hexagonal LiBaAs (space group P$\bar{6}$m2), point defect O$_{\mathrm{As}}$ / HSE06 / (+/0) donor level above the valence band 1.22 eV / (+/0) donor level below the conduction band 0.00 eV
orthorhombic Mg$_{2}$CdS$_{3}$ (space group Fdd2), point defect Cd$_{\mathrm{S}}$, 16b site (0.0, 0.25, 0.37), under growth conditions most favorable to the defect / r2SCAN with HSE06 band edges (remark: further charges may be stable) / defect formation energy at mid-gap 2.66 eV
monoclinic Sr$_{4}$O(SeO$_{3}$)Se$_{2}$ (space group Pm), point defect V$_{\mathrm{O}}$, Wyckoff site 1a, x = 0.88, y = 0, z = 0.59 / HSE06 / (+/0) donor level above the valence band 0.39 eV / (+/0) donor level below the conduction band 2.96 eV / (0/2-) transition level above the valence band 2.18 eV / (0/2-) transition level below the conduction band 1.17 eV / (2-/4-) transition level above the valence band 2.29 eV / (2-/4-) transition level below the conduction band 1.06 eV
orthorhombic zinc germanium dinitride (space group Pna2$_{1}$) / r²SCAN / distance between the nearest germanium and nitrogen atoms 1.85 Å / distance between the nearest zinc and nitrogen atoms 2.03 Å